According to HSE06 on r2SCAN+rVV10 geometries, Zn-Ge co-doped h-BN-like AlN (4.17% Zn, 4.17% Ge of cation sites), constrained to be planar (0 GPa, Al44Zn2Ge2N48 quasirandom supercell, single configuration) (remark: not checked against measurements) has a valence band offset relative to the wurtzite phase (anion-aligned) of 0.86 eV and a CBM relative to wurtzite CBM (aligned at the anions) of 0.02 eV.

At the DFT (r2SCAN) level, interstitial Fe in ZrO2 (space group Pca21) shows a net atomic charge of Fe from Bader analysis, defect charge state +5 of 1.89 e, a net atomic charge of Fe from Bader analysis, defect charge state +4 of 1.70 e, a net atomic charge of Fe from Bader analysis, defect charge state +3 of 1.47 e, a net atomic charge of Fe from Bader analysis, defect charge state +1 of 0.95 e, a net atomic charge of Fe from Bader analysis, defect charge state -1 of 0.40 e and a net atomic charge of Fe from Bader analysis, defect charge state -2 of 0.08 e.

At the DFT (r2SCAN) level, Zn on Al's site near the interface of amorphous Al2O3 on amorphous InGaZnO4 (0.9 Å into the amorphous Al2O3 from interface 1, at a site bonded to 4 O) (remark: one site in one model; shallow levels aren't counted; includes a wider rearrangement of the stack) shows an energetically favored charge state with the Fermi level at the top of the valence band of amorphous InGaZnO4 of 1 e and a charge state of lowest formation energy at the conduction band minimum of amorphous InGaZnO4 of -1 e.

At the DFT (r2SCAN) level, O-site N near the a-HfO2/a-InGaZn4O7 interface (d = 4.0 Å from interface 2 into a-InGaZn4O7, first shell 1 Ga / 2 Zn) (remark: one site in one model; a metastable level in HSE06; the glass itself may hold the carrier; not converged with the cell's size; the same calculation in HSE06 missed its lab check) shows a +3/+2 trap level above the valence band edge of amorphous InGaZn4O7 of 0.26 eV and a +2/+1 trap level above the valence band edge of amorphous InGaZn4O7 of 1.24 eV.

According to ωB97X-D3(BJ), the product complex of the gas-phase ligand exchange GaHF2 + AlH3 → GaH2F + AlH2F (singlet) has an Al–F distance (bond formed in the reaction) of 1.65 angstrom and a Mayer bond order of the Al–F bond formed in the reaction of 1.09.

According to rev-vdW-DF2, MoO2Cl2 adsorbed on Si-terminated Mo3Si(110) precovered with 7.4 Cl per nm² (1.35 nm² cell) (remark: the layer rearranges into a higher form than its reference, and a lower one may exist) has a net Bader charge of the adsorbate of -2.47 e, an adsorption-induced work function change of 0.17 eV and a highest unscaled harmonic adsorbate frequency ω_max of 675 cm⁻¹.

According to r2SCAN with half a core hole, an O atom (neighbours Ga at 1.90 Å (which has 4 O), Ga at 1.91 Å (4 O), Zn at 1.95 Å (4 O), Zn at 2.27 Å (4 O); 1.59 Å from the defect) at an O vacancy (charge +2; the missing O was bonded to 1 In, 1 Ga and 2 Zn; nearest metals Zn at 2.1 Å, Zn at 2.3 Å, Ga at 2.3 Å, In at 2.6 Å and Ga at 2.9 Å) in a-InGaZnO (In:Ga:Zn = 1:1:4) (broadening = 1 eV, energy calibrated to expt. ZnO peak) (remark: not checked against measurements; a learned potential made the glass) has an O K-edge absorption cross section at the 1st of 3 peaks of 1.45 Mb, a peak absorption cross section at the oxygen K edge (2nd peak out of 3) of 1.39 Mb and an O K-edge absorption cross section at the 3rd of 3 peaks of 0.46 Mb.

According to r2SCAN+rVV10, a single Cu adatom on Al(111) with Bi in a quarter of its top layer (remark: this method missed its lab check on metal adatoms; the added element's arrangement is assumed; one such structure, met by chance) has an E_ads (free-atom reference) after it has entered or rearranged the surface of -4.609 eV.